Simulation summary

- Ir(111)-(2×2) with 0.25 ML of O in fcc sites, I atom (in I3Ti; bonded to Ti) of reacted TiI4 (split into I3Ti (on Ir and O) and I (on Ir)), adsorption density 0.98 nm⁻²: RPBE ΔSCF on r²SCAN+rVV10 geometries (remark: not checked against measurements; other products may be lower) core-level I 3d5/2 binding-energy shift (relative to I bonded to Ti in gaseous titanium tetraiodide, after adding the adsorbate-free surface's work function) -2.02 eV